DFT results

Q: What does DFT-PBE give for Ni substituting for Cu (next to 8 Al and 6 Cu) in RuIrCu6Al8 (space group Cmmm) (16.7% Ni)?
A: The density of states within about 0.4 eV of the Fermi level is 0.222 states/eV per atom.